DFT results

- Rb2SmErS4 in P2/m: HSE06 (remark: 4f levels left out) calculated band gap 3.15 eV
- Cs2RbPaSe4 in P2/m: HSE06 calculated band gap 2.19 eV
- NaGd2RuO6 in P21/c: HSE06 calculated band gap 2.75 eV
- IrIn3Sn in C2/m: r2SCAN calculated band gap 0.00 eV
- cubic perovskite strontium hafnate: GW (G₀W₀@r2SCAN) calculated band gap 6.07 eV; vs observed: band gap 6.1 eV (cubic perovskite)
- Na2Ba6Cr2Ru2O17 in P6_3/mmc: HSE06 calculated band gap 2.32 eV
- double perovskite Mn2FeSbO6: HSE06 calculated band gap 2.72 eV
- KIrPtGe2 in I-4m2: r2SCAN calculated band gap 0.00 eV
- C16H16N4O6S2 in P-1: HSE06 calculated band gap 3.75 eV
- Rb3ZrSe3 in C2/m: HSE06 calculated band gap 0.96 eV
- SrMn5As3 in Cmcm: HSE06 calculated band gap 0.00 eV
- KCrSeS in R3m: HSE06 calculated band gap 1.98 eV
- Na2LiBe2F7 in P-421m: GW (G₀W₀@r2SCAN) calculated band gap 12.73 eV
- Sr6MgW4O18 in P1: HSE06 calculated band gap 1.79 eV
- RbTl2VSe4 in I-42m: HSE06 calculated band gap 2.26 eV
- SrHf7O15 in P1: HSE06 calculated band gap 5.94 eV
- Au2SnTe3 in P-3m1: HSE06 calculated band gap 0.00 eV
- TlZnBr3 in P1: HSE06 calculated band gap 4.47 eV
- Rb2HgNpCl6 in R3: r2SCAN+U calculated band gap 1.88 eV
- Ni3OF5 in Pmn2_1: HSE06 calculated band gap 2.77 eV
- Sc(OH)Br2·5H2O in P-1: HSE06 calculated band gap 5.55 eV
- Ba4Ni3CoS8 in Amm2: HSE06 calculated band gap 1.01 eV
- KNaSrCl4 in Imma: r2SCAN+rVV10 calculated band gap 5.36 eV
- TiGeO3 in R-3: HSE06 calculated band gap 1.84 eV
- W2MoTe2Se4 in P3m1: HSE06 calculated band gap 0.78 eV
- Ag2MgMn2O6 in R-3: HSE06 calculated band gap 2.57 eV
- Y5BiSb4 in Immm: HSE06 calculated band gap 0.00 eV
- ScPt3Zn2 in P-3m1: r2SCAN calculated band gap 0.00 eV
- YbFeON in Pca21: HSE06 calculated band gap 0.13 eV
- Rb2ZnBiH in P2_1/m: HSE06 calculated band gap 1.69 eV
- SrPuF5 in C2/c: HSE06 calculated band gap 3.42 eV
- Co-Cl boracite (Co3B7O13Cl) in R3c: HSE06 calculated band gap 4.94 eV